Simulation summary

crystal	symmetry	functional	formation energy [eV per atom]
Li2TaNbO6	R3, #146	GGA-PBE	-2.64
Ga3AsSb2	Imm2, #44	PET-MAD-S 1.6 (machine-learned potential)	-0.29